LiHgRhF6 [P-31c] was studied in DFT-r2SCAN, where its average Bader charge of Li equals 0.92 e, its average Bader charge of Hg equals 1.39 e, its average Bader charge of Rh equals 1.68 e and its average Bader charge of F equals -0.67 e.
Within r2SCAN+U, Li2MnGeCl6 [R3] is found to have an average Bader charge of Li of 0.92 e, an average Bader charge of Mn of 1.47 e, an average Bader charge of Ge of 1.20 e and an average Bader charge of Cl of -0.75 e.
Within DFT-r2SCAN, Ce2Co3Ge5 [Ibam, no. 72] is found to have an average Bader charge of Ce of 1.48 e, an average Bader charge of Co of -0.36 e and an average Bader charge of Ge of -0.38 e.
Within DFT-r2SCAN, MnRh5Al4 [P4/mmm, no. 123] is found to have an average Bader charge of Mn of 0.82 e, an average Bader charge of Rh of -1.83 e and an average Bader charge of Al of 2.08 e.